DFT results

Bi1 In1 Pt2 Ti2 (space group No. 122)
functional: rMS-RPBEl
orientationally averaged effective hole mass (harmonic average): 0.711 m0

ordered BeSiP0.5Sb0.5As (space group No. 1)
functional: r²SCAN
orientationally averaged effective hole mass (harmonic average): 0.266 m0

Ca2Nb2O7 (space group C2/m)
functional: r2SCAN+rVV10
remark: doubtful
orientationally averaged effective hole mass (harmonic average): 1.931 m0

As1 Br6 Cd1 Tl1 (space group No. 149)
functional: LDA
orientationally averaged effective hole mass (harmonic average): 1.565 m0

Br1 Cl2 Pt1 (space group No. 15)
functional: r²SCAN
remark: doubtful
orientationally averaged effective hole mass (harmonic average): 1.201 m0

W3S4Te2 (space group Cm)
functional: rev-vdW-DF2
orientationally averaged effective hole mass (harmonic average): 0.824 m0

Al1 B4 N4 P1 (space group No. 8)
functional: TM
remark: doubtful
orientationally averaged effective hole mass (harmonic average): 0.342 m0

As1 Au1 Ca1 O6 Sr1 (space group No. 8)
functional: r²SCAN
remark: doubtful
orientationally averaged effective hole mass (harmonic average): 3.345 m0

ordered Al0.25Ga0.75Te0.5S0.25Se0.25 (space group No. 8)
functional: LDA
orientationally averaged effective hole mass (harmonic average): 0.308 m0

ordered In0.8Ga0.2P0.2As0.8 (space group No. 8)
functional: HLE16
orientationally averaged effective hole mass (harmonic average): 0.071 m0

LaAuO (space group R-3m)
functional: SCAN+rVV10
orientationally averaged effective hole mass (harmonic average): 1.095 m0

AgBiF4 (space group P4/mmm)
functional: PBEsol
remark: doubtful
orientationally averaged effective hole mass (harmonic average): 4.731 m0

B2 C1 S1 (space group No. 122)
functional: r2SCAN+rVV10
orientationally averaged effective hole mass (harmonic average): 0.325 m0

ordered GaTe0.5S0.5 (space group No. 164)
functional: TM
orientationally averaged effective hole mass (harmonic average): 0.262 m0

Ba3Sr2Nb4O15 (space group P3m1)
functional: N12
remark: doubtful
orientationally averaged effective hole mass (harmonic average): 1.784 m0

As1 Co1 O4 (space group No. 74)
functional: r²SCAN
remark: doubtful
orientationally averaged effective hole mass (harmonic average): 6.193 m0